Simulation summary

According to r2SCAN+rVV10, Lu4SbAs3H (space group No. 8) (NM calculation) has a D_calc of 8.98 g cm⁻³, a cohesion energy of 4.85 eV per atom and an electronic DOS g(EF) of 0.171 per eV per atom.